| formula | space group | method | result |
|---|---|---|---|
| Ge3Te8Ti | P2 | r2SCAN | average nearest-neighbor distance around Ge (CN = 6) 2.993 Å; average nearest-neighbor distance around Ti (CN = 6) 2.768 Å |
| Ge3PTa4 | C2 | r2SCAN | average nearest-neighbor distance around Ge (CN = 6) 2.626 Å; average nearest-neighbor distance around P (CN = 6) 2.565 Å |